Crystal, Symmetry, Case, Functional, Remark, Result
freestanding monolayer β-antimonene with one adsorbed Sb atom, -, -, rev-vdW-DF2, such values missed their lab check, transition level above valence band (+1/0) -0.27 eV; transition level below conduction band (+1/0) 1.49 eV; transition level relative to the vacuum level (+1/0) -5.23 eV; transition level above valence band (0/-1) 0.93 eV; transition level below conduction band (0/-1) 0.29 eV; transition level relative to the vacuum level (0/-1) -4.02 eV
a Ge dangling bond (backed by two Ge and one O) near the interface of GeO2 on Ge(001), -, "0.9 Å into the Ge from interface 1, total charge 0, reaction: Ge-H + HF → Ge-F + H2", DFT (r2SCAN), one path at one site in one model; not checked against measurements, energy of the initial state relative to the neutral passivated site alone and HF in the gas -0.19 eV; energy of the transition state relative to the neutral passivated site alone and HF in the gas 1.37 eV; energy of the final state relative to the neutral passivated site alone and HF in the gas -0.27 eV; reaction energy from separated reactants to separated products -0.39 eV
Si solute at the Σ5(310)[001] STGB in bcc W, -, "substituted for W where the boundary is most open, one solute atom per 0.79 nm² of grain boundary", DFT (r2SCAN), this method missed its lab check, segregation energy from a substitutional site in bulk W (negative if bound) -0.45 eV
gaseous trimethoxo(pentamethylcyclopentadienyl)titanium (Ti(C5Me5)(OMe)3), -, "Ti atom (bonded to 3 O and 5 C), in the isolated-molecule limit", r²SCAN+rVV10, -, shortest bond length Ti-O 1.81 Å; longest bond length Ti-O 1.85 Å; shortest bond length Ti-C 2.36 Å; longest bond length Ti-C 2.41 Å
MoH2Cp adsorbed on Mo/Si-terminated tetragonal MoSi2(110), -, -, rev-vdW-DF2, -, shortest bond from adsorbate Mo to surface Si 2.40 Å; shortest bond from adsorbate Mo to surface Mo 2.64 Å; shortest bond from adsorbate C to surface Mo 2.65 Å; shortest bond from adsorbate H to surface Mo 1.89 Å; longest Mo-C bond length within the adsorbate 2.37 Å; longest C-C bond length within the adsorbate 1.44 Å
amorphous In-Zn mixed oxide with a molar In-to-Zn ratio of 1:1, -, "In atom (neighbours O at 2.06, 2.08, 2.15, 2.31 and 2.35 Å; nearest metal Zn at 2.94 Å; 5.23 Å from the defect) at an O vacancy (charge +1; the missing O was bonded to 2 In and 3 Zn; nearest metals Zn at 1.9 Å, In at 2.2 Å, Zn at 2.4 Å, Zn at 2.6 Å and In at 2.6 Å)", HSE06 on r²SCAN geometries, a learned potential made the glass; it may ionize in a larger cell; this form is never the stable one in HSE06, net s spin on the atom (in its PAW sphere) 0.003 electrons; net p spin on the atom (in its PAW sphere) 0.001 electrons; net d spin on the atom (in its PAW sphere) 0.000 electrons
OH-terminated amorphous SiO2 (4.1 OH nm⁻²), -, "reaction O-H* + Si2H6 → O-SiH2(SiH3)* + H2, 1.45 nm² supercell, gas pressure 10 Pa", transition-state theory on r²SCAN+rVV10, this method missed its lab check on sticking probabilities; one patch of a glass that a learned potential made; the slab has a lower form, "log10 of the net rate per site in s⁻¹, ignoring competing reactions (150 °C) -11.9; log10 of the net rate per site in s⁻¹, ignoring competing reactions (250 °C) -9.7; log10 of the net rate per site in s⁻¹, ignoring competing reactions (350 °C) -8.2; log10 of the net rate per site in s⁻¹, ignoring competing reactions (450 °C) -7.1"
wurtzite InN, P63mc, "F on N's site, with chemical potentials relative to the elements of -3.76 eV for F and -0.2 eV for N", r²SCAN with HSE06 band edges + a hydrogenic model with r²SCAN's band mass, an unsure finite-size correction; not checked against measurements, formation energy with Fermi level at valence band top (charge +1) -1.16 eV; formation energy with Fermi level at valence band top (charge 0) -0.49 eV
an adlayer of atomic N on Ni/Si-terminated NiSi(010) (axes b < a < c), -, 1.16 nm² cell, optB88-vdW//rev-vdW-DF2, not checked against measurements, "mean formation energy per adsorbate (0.9 per nm², against N2(g)) -1.06 eV; mean formation energy per adsorbate (3.5 per nm², against N2(g)) -1.08 eV; mean formation energy per adsorbate (5.2 per nm², against N2(g)) -1.06 eV; mean formation energy per adsorbate (6.9 per nm², against N2(g)) -1.06 eV"
"P-doped Ir(111) (one substitutional dopant, site 2.2 Å below the surface)", -, -, rev-vdW-DF2, -, height of P above the clean surface's top atoms -1.69 Å; displacement of P from the lattice site 0.58 Å; distance from P to the nearest Ir 2.32 Å; Bader charge of P 0.36 e; largest displacement of a host atom 0.17 Å
the aqueous cleavage of the Ge-S bond of Ge(OH)3-SGeH3 (a cluster model of sulfur-passivated germanium) by F⁻, -, "3 further explicit waters, etchant at 1 mol/L, associative path", r²SCAN-D4/SMD//B3LYP-D4, this method missed its lab check, "Gibbs energy barrier at 25 °C (largest rise from the reactants or any minimum reached first) 37.7 kJ/mol; log10 of the Eyring rate per bond in s⁻¹ (25 °C, 1 mol/L of etchant) 6.2"
gas-phase ion-pair formation e⁻ + TiCp(OH)3 → Ti(OH)3⁺ + Cp⁻ + e⁻, -, -, PBE0-D3(BJ)//ωB97X-D3(BJ), not checked against measurements, thermochemical threshold energy at 0 K 8.48 eV
aqueous cleavage of the B-O bond of B(OH)2-OSi(OH)3 (a cluster model of borosilicate glass) by acetic acid, -, "with 3 extra explicit water molecules and 1 M etchant, via an associative route", LC-ωPBE-D3(BJ)/SMD//B3LYP-D4, this method missed its lab check; the change with temperature is unreliable, "log10 of the Eyring rate per bond in s⁻¹ (80 °C, 1 mol/L of etchant) 1.6"
amorphous InGaZnO4 of low density (4.75 g/cm³), -, "In atom (with a share of the trapped electrons; neighbours O at 2.04, 2.12 and 2.17 Å; nearest metal In at 2.77 Å; 2.07 Å from the defect) at an O vacancy (charge 0; the missing O was bonded to 2 In and 1 Zn; nearest metals In at 2.1 Å, In at 2.2 Å, Zn at 2.5 Å, Zn at 2.8 Å and Zn at 3.6 Å)", HSE06 ΔSCF on r²SCAN geometries, not checked against measurements; a learned potential made the glass, core-level In 3d binding-energy shift (relative to its element's mean in the defect-free film) 0.15 eV
β-Si3N4(0001) surface terminated with 6.0 OH nm⁻² and 6.0 NH nm⁻², -, "reaction O-H* + Hf(OiPr)4 → O-Hf(OiPr)3* + iPrOH (Hf(OiPr)4 = tetraisopropoxohafnium), supercell area of 1.50 nm²", optB88-vdW//r²SCAN+rVV10, not checked against measurements; the slab has a lower form, reaction energy (from the separated reactants to the adsorbed products) -1.88 eV; reaction energy (from the separated reactants to the separated products) -0.95 eV; desorption energy of the gaseous product 0.93 eV
"free-standing rs-ZnO(110) (bulk space group Fm-3m, thickness of 3 cation layers)", -, unpassivated, LDA on r²SCAN+rVV10 geometries, "not checked against measurements; unsure, as the film's gap is nearly or fully closed in r2SCAN+rVV10; it may have no barrier to the lower form; only metastable", surface energy (mean of both faces) 2.02 J/m²; energy relative to the bulk wurtzite (P63mc) phase 1295.9 meV per cation; magnitude of the difference between its faces' vacuum levels 0.00 eV
intermediate in the aqueous cleavage of the Si-O bond of Si(C3H7)(OH)2-OSiH3 (a cluster model of a low-k film or a silane's monolayer) by water (helped by H3PO4), -, "3 further explicit waters, etchant at 1 mol/L, associative path; at this point: adduct", B3LYP-D4/C-PCM, -, Si-O distance (bond to the leaving group) 1.726 Å
isolated neutral O–In atom pair, -, "zero of energy at infinitely separated atoms, lowest electronic state obtained", scalar-relativistic PBE0, not checked against measurements, interaction energy (0.2 Å apart) 7379.0 eV; interaction energy (0.25 Å apart) 4561.7 eV; interaction energy (0.3 Å apart) 2983.2 eV; interaction energy (0.35 Å apart) 2058.4 eV; interaction energy (0.4 Å apart) 1481.0 eV; interaction energy (0.45 Å apart) 1086.0 eV
"thermal AB-cycle ALD of CoSi2 (A = Co(CO)3(NO), B = SiH4) on Si-terminated CoSi2(111)", -, "doses: 10 Pa for 2 s then 100 Pa for 10 s, with 5 s purges", a mean-field microkinetic model on RPBE//rev-vdW-DF2 (worse than guessing on published processes), "this model missed its lab check; the model has no sink for the precursor's carbon, so any that stays limits growth; saturation is unsure, as dense layers rebuild the surface; no growth of CoSi2; that may be false, as this functional puts deposition too far uphill; not yet steady", net Co growth per cycle (100 °C) 0.00 atoms/nm²; net Si growth per cycle (100 °C) 0.00 atoms/nm²
"hydroxylated monoclinic ZrO2(-111), with 4.5 bridging OH per nm²", -, "tetrakis(dimethylamido)zirconium adsorbed, 1.33 nm² cell", transition-state theory on r²SCAN+rVV10, not checked against measurements; includes a rearrangement of the surface, Arrhenius activation energy of molecular desorption (250 °C) 2.92 eV; log10 of the prefactor of molecular desorption in s⁻¹ (250 °C) 25.5; log10 of the rate constant of molecular desorption in s⁻¹ (150 °C) -9.2; log10 of the rate constant of molecular desorption in s⁻¹ (250 °C) -2.6; log10 of the rate constant of molecular desorption in s⁻¹ (350 °C) 1.9; log10 of the rate constant of molecular desorption in s⁻¹ (450 °C) 5.2
polar o-HfO2 with 3.12% of the cations replaced by Ba and 1.56% of the O sites left vacant as compensation, -, "(001) film, -1% epitaxial strain, one Hf31BaO63 SQS supercell", r²SCAN+rVV10, -, mean Born effective charge of Ba 2.88 e; mean Born effective charge of Hf 5.19 e; mean Born effective charge of O -2.60 e
Pd2Be, "I4/mmm, No. 139", after r2SCAN structural relaxation, DFT (r2SCAN), -, mean Fermi velocity 9.48 ×10⁵ m/s
"hydroxylated monoclinic HfO2(-111), with 2.3 terminal OH and 2.3 bridging OH per nm²", -, "reaction O-H* + AlCl3 → O-AlCl2* + HCl (first ligand exchange), simulation cell of area 1.31 nm²", r²SCAN+rVV10, not checked against measurements; other bonds change too, adsorption energy before reaction (negative if bound) -3.48 eV; reaction energy (from the separated reactants to the separated products) -2.08 eV
bixbyite indium sesquioxide, -, "La incorporated on the In sublattice, In site with C2 symmetry, neutral charge state, defect concentration 1 × 10²⁰ cm⁻³", r²SCAN + T-matrix and Boltzmann transport, this method missed its lab check, lattice thermal conductivity at 300 K (with only the defect's mass change) 13.3 W/(m K); lattice thermal conductivity at 300 K (with only the defect's force-constant change) 12.1 W/(m K)
O2 adsorbed at the Al-terminated γ-TiAl(110) surface, -, -, detailed balance with unit sticking on optB88-vdW//rev-vdW-DF2, "the same calculation in rev-vdW-DF2 missed its lab check on binding energies; a stray imaginary mode, so a lower structure may lie near; some starts fell apart, so it may be short-lived", log10 of the desorption rate constant in s⁻¹ (200 °C) -7.0; log10 of the desorption rate constant in s⁻¹ (300 °C) -3.1; log10 of the desorption rate constant in s⁻¹ (400 °C) -0.4
clean ruthenium (0001) surface, -, "inhibitor layer of butylsilane (bound by SiH3(nBu) → SiC4H10* + H2), supercell area of 1.57 nm²", r²SCAN+rVV10, this method missed its lab check on layers' densities and losses; some protons have moved, saturation coverage (until sites run out or further molecules gain over 2.0 eV less than the first) 6.3 molecules per nm²
bare Cu(111), -, "reaction nPrCOOH → C4H7O2* + H* (by C-H scission; nPrCOOH = butanoic acid), 0.88 nm² cell", r²SCAN+rVV10, this method missed its lab check on barriers, activation barrier (from the adsorbed state) 1.31 eV; transition-state energy (relative to the separated reactants) 0.49 eV
gaseous SnCl2(C2H4)⁺, -, "doublet, cation of: dichloro(ethylene)tin", ωB97X-D3(BJ), -, zero-point energy 1.521 eV
layer of atomically adsorbed iodine on the (131) face of C54 TiSi2 terminated by Si and Ti (indexed with a < b < c), -, A = 1.11 nm², rev-vdW-DF2, -, work function (6.3 per nm²) 5.05 eV; mean Bader charge per adsorbate (6.3 per nm²) -0.37 e; work function (7.2 per nm²) 5.08 eV; mean Bader charge per adsorbate (7.2 per nm²) -0.36 e; work function (8.1 per nm²) 4.92 eV; mean Bader charge per adsorbate (8.1 per nm²) -0.35 e
isolated neutral N–Na atom pair, -, "zero of energy at infinitely separated atoms, lowest electronic state obtained", scalar-relativistic ωB97M-V, not checked against measurements, interaction energy (0.3 Å apart) 845.1 eV; interaction energy (0.35 Å apart) 591.8 eV; interaction energy (0.4 Å apart) 420.5 eV; interaction energy (0.45 Å apart) 303.3 eV; interaction energy (0.5 Å apart) 221.7 eV; interaction energy (0.6 Å apart) 123.6 eV
pentatitanium trisilicide, "P63/mcm, No. 193", "vacancy-mediated migration of W, substituting for Ti, as a complex with a vacant Ti site", RPBE on r²SCAN geometries, not checked against measurements; activation energies built on it missed their lab check, migration barrier (along [001]) 2.91 eV; upper bound on the migration barrier (in all three dimensions) 4.13 eV; top of the highest hop in which the guest moves (above the lowest guest-vacancy pair) 2.84 eV
gas-phase ligand exchange Mo(CH2CHCH2)Cp(CO)2 + SiH2Cl2 → MoCpCl(CO)2 + SiH2ClCH2CHCH2, -, -, ωB97M-V//ωB97X-D3(BJ), "not checked against measurements; part of the path wasn't followed, so the barrier may be higher", "activation enthalpy at 298 K (from separated reactants, singlet path) 143.3 kJ/mol"